Simulation summary

a shorted capacitor of tetragonal (P4mm) PbTiO3 (001) between RuO2-ended SrRuO3(001) electrodes, 21 cation planes thick, ending in PbO, cubic perovskite SrRuO3 strained to fit the film, abrupt single-domain model, planes counted from the interface that the polarization points away from
functional: r2SCAN+rVV10
remark: not checked against measurements
polar cation–anion offset (out of plane, cation plane no. 7): 0.36 angstrom
polar cation–anion offset (out of plane, cation plane no. 8): 0.28 angstrom
polar cation–anion offset (out of plane, cation plane no. 9): 0.35 angstrom
polar cation–anion offset (out of plane, cation plane no. 10): 0.27 angstrom
polar cation–anion offset (out of plane, cation plane no. 11): 0.36 angstrom
polar cation–anion offset (out of plane, cation plane no. 12): 0.28 angstrom

the reaction Ta(NH2)F2* + H* → Ta(NH2)F* + HF* on N-terminated ε-TaN(10-11)
functional: harmonic transition-state theory on RPBE//rev-vdW-DF2
remark: freeing the products takes more than this barrier; a reactant or product has no intact minimum
log10 k_fwd (s⁻¹ per site, unit coverages) at 200 °C: -13.6
log10 k_fwd (s⁻¹ per site, unit coverages) at 300 °C: -8.8
log10 k_fwd (s⁻¹ per site, unit coverages) at 400 °C: -5.5

polar orthorhombic (Pca21) Hf0.5Zr0.5O2 with Mn on 3.12% of the cation sites and compensating vacancies on 1.56% of the O sites, zero external stress, single Zr16Hf15MnO63 SQS cell, lowest-lying free (unconstrained) switching path found, 32-f.u. cell
functional: HSE06 on r2SCAN+rVV10 geometries
remark: not checked against measurements
energy barrier for polarization reversal: 44.8 meV per formula unit

MoO2Br2* → MoO2Br* + Br* on the Si-terminated (10-11) surface of hexagonal MoSi2
functional: optB88-vdW//rev-vdW-DF2
remark: the same calculation in rev-vdW-DF2 missed its lab check
forward barrier E_a,fwd, referenced to the adsorbed reactant: 0.04 eV
saddle-point energy with respect to the gaseous reactant: -3.37 eV

e + GaCl(AsH3) → AsH3 + GaCl+ + 2e (dissociative ionization, gas phase)
functional: PBE0-D3(BJ)//ωB97X-D3(BJ)
remark: not checked against measurements
thermochemical threshold E_th(0 K): 9.97 eV

adsorbate-free α-Al2O3(0001), ordered monolayer of the amine C4H11N (R-NH2 → RNH2*, R = butyl)
functional: r2SCAN+rVV10 on rev-vdW-DF2 geometries
remark: not checked against measurements; a small difference, which magnifies errors
differential reaction energy per molecule from 2.56 to 3.41 molecules/nm² (negative = favorable): -1.5 eV
differential reaction energy per molecule from 3.41 to 5.11 molecules/nm² (negative = favorable): -1.2 eV

the gas-phase oxidative addition MoCl4 + H2O → MoH(OH)Cl4
functional: ωB97M-V//ωB97X-D3(BJ)
remark: this method missed its lab check on activation energies
H(TS) − H(separated reactants) at 298 K on the triplet (S = 1) surface: 292.1 kJ/mol

the aqueous equilibrium [Ru(H2O)6]³⁺ + C2H6O2 ⇌ [Ru(C2H6O2)(H2O)4]³⁺ + 2 H2O, ligand, in any protonation state: ethylene glycol
functional: ωB97M-V/SMD//B3LYP-D4 with 12 explicit outer waters
remark: this method missed its lab check; the method's mean absolute error on like measurements is 1.8 log units
decadic logarithm of the complexation constant at 25 °C: 0.9
standard Gibbs free energy of reaction at 25 °C: -5.0 kJ/mol

titanium-doped wurtzite Zn0.67Mg0.33O (2.08% of the cation sites) with 2.08% compensating cation vacancies, fully relaxed Zn30Mg16TiO48 supercell, one special quasi-random structure
functional: r2SCAN+rVV10
volume per cation site: 23.50 Å³
c/a lattice parameter ratio: 1.581
⟨u⟩: 0.3897

Ta at the [1-100](11-21) STGB in hcp Ru (tilt axis [1-100], boundary plane (11-21)), 0.84 nm² per solute atom
functional: DFT-r2SCAN
remark: only its sign was checked against measurements; the host has moments that may be an artifact
change in ideal work of separation per segregant atom, Rice-Wang thermodynamic model, segregant at its most favourable site on either fracture surface (negative if embrittling): -0.15 eV
change in ideal work of separation per area, solute in its most stable free-surface site on either side: -0.03 J/m2

one Fe atom on an unsupported 1H-MoS2 monolayer in which a single Mo is replaced with Nb
functional: HSE06+rVV10 on r2SCAN+rVV10 geometries
remark: the same calculation in r2SCAN+rVV10 missed its lab check
adsorption energy at the most stable site, relative to the isolated atom (positive = bound): 3.06 eV
energy relative to an adatom on the pristine sheet at its deepest site: -2.02 eV

monoclinic gallia, As(O) center, oxygen site having 3 gallium neighbours, mean distance 1.87 Å, excess of spin-up over spin-down worth 0 μB at charge +1 and 1 μB at charge 0, charge 0 relaxed to a metastable form
functional: DFT-HSE06
remark: one charge is never the lowest (negative U); the host also self-traps holes; such values missed their lab check
emission FWHM at 0 K for hole capture in charge state 0: 0.53 eV